## Cr4NbHf in #216, -1.5% biaxial strain in the (110) plane
v2-sregTM results
density of states within about 0.2 eV of the Fermi level: 0.610 states/eV per atom

## 2H-ZnSe, -4.5% biaxial strain in the (10-10) plane
r2SCAN results
static dielectric constant: 9
lab value: unstrained ZnSe (F-43m): static permittivity 8.66

## Pb2AgBr5 in #15
r2SCAN results
lowest optical phonon at the zone centre (negative if imaginary): 18.62 cm⁻¹
mean electronic relative permittivity: 5.457
long-wavelength refractive index (mean over directions): 2.336

## BiPdCe in #194
r2SCAN results
density of states within about 0.2 eV of the Fermi level: 0.302 states/eV per atom
spin polarisation near the Fermi level: 83.45 %
largest spin moment on one atom: 1.009 μB

## CdTa3B8 in P6/mmm
r2SCAN-L results
density of states within about 0.4 eV of the Fermi level: 0.265 states/eV per atom

## LaFeGe3 in I4mm
r2SCAN results
remark: without LO-TO splitting
highest zone-center phonon: 306 cm-1

## NiTiGe in #189
LDA results
density of states within about 0.4 eV of the Fermi level: 0.702 states/eV per atom

## Cd2SrO3 in P-3m1
r2SCAN results
remark: without LO-TO splitting
highest zone-center phonon: 462 cm-1

## TaN in #194
PET-OMat-S (machine-learned potential) results
highest zone-centre vibration of the computed cell: 625.5 cm⁻¹

## LaC3O6H3 in #160
r2SCAN results
volume: 11 Å³/atom

## SnBi12O20 in #197, -3.6% uniaxial strain along [111]
HISS results
volume: 16 Å³/atom

## CdMgAt4 in #88
r2SCAN+D4 results
electron effective mass: 0.20 m_e